Calculated properties

Calculations on orthorhombic Cs<sub>2</sub>CaO<sub>2</sub> (space group Ibam) with G₀W₀@r²SCAN (with r²SCAN's spin-orbit coupling added) yield a minimum vertical band gap from one-shot GW with spin-orbit coupling of 4.29 eV and a calculated E<sub>g</sub>,dir − E<sub>g</sub> (G0W0+SOC) of 0.00 eV.

With r2SCAN, we obtain for O in dilute solid solution in orthorhombic Th<sub>4</sub>TiN<sub>5</sub> (space group Pmmn) a solution energy of O on the N site of -5.36 eV, a solution energy of O on the N site at saturation of 0.66 eV and a relaxation volume of O on the N site of -1.9 Å³.

With r2SCAN, we obtain for tetragonal MgCdSn<sub>2</sub>As<sub>4</sub> (space group I-4) a magnetic moment per atom of 0.00 Bohr magnetons per atom.

With r2SCAN, we obtain for the (10-14) calcite-type gallium borate surface (on: cation) an adsorption energy E<sub>ads</sub> of CO on a surface metal or metalloid cation of -0.51 eV.

Calculations on tetragonal TlGaTe<sub>2</sub> (thallium gallium telluride) (space group I4/mcm) with r²SCAN+rVV10 yield a formation energy from the elements of -0.44 eV/atom.

Calculations on the (0001) surface of Tl2Sc6Sb3Se6 (space group P-31m) (slab: large) with r2SCAN yield a r²SCAN adsorption energy of O of 1.52 eV.

With r2SCAN, we obtain for MgTa36Si17C18 (space group P-6m2) an atomic volume of 13.8 Å^3/atom.

Calculations on the (111) surface of Ta29AsN50 (space group Cm) with r2SCAN yield a surface formation energy of 1.64 J m⁻².

With r²SCANh, we obtain for triclinic Ba<sub>4</sub>TiN<sub>4</sub> (space group P-1) a formation energy from the elements of -1.02 eV/atom.

Calculations on triclinic KBa<sub>7</sub>V<sub>4</sub>O<sub>16</sub>TeI (space group P1) with r2SCAN yield a calculated smallest direct gap of 2.53 eV.

With r2SCAN, we obtain for tetragonal TcSn<sub>15</sub>Ge<sub>32</sub>Si<sub>16</sub> (space group P-4) an atomic volume of 24.5 Å^3/atom.

With r2SCAN, we obtain for CdIn3GeN5 (space group P2221) an atomic volume of 14.6 Å^3/atom.

With r²SCAN+rVV10, we obtain for rhombohedral Zr<sub>6</sub>SiBr<sub>12</sub> (space group R-3) a shear modulus of elasticity of 22 GPa and a tensile modulus of 53 GPa.

With r2SCAN, we obtain for the (110) cubic Ru<sub>2</sub>ZrAl surface (space group Fm-3m) a surface formation energy of 2.21 J m⁻².

With HSE06, we obtain for Rb12Na5MoBi5Cl (space group Amm2) a calculated smallest direct gap of 0.86 eV.

Calculations on rhombohedral YIn<sub>2</sub>Te<sub>4</sub> (space group R-3m) with r²SCAN+rVV10 yield an atomic volume of 35.8 Å^3/atom.